{"compound": "AgSb2Se3Br", "space_group": "P2_1/m", "method": "r2SCAN+rVV10", "heat of formation [eV atom⁻¹]": -0.32}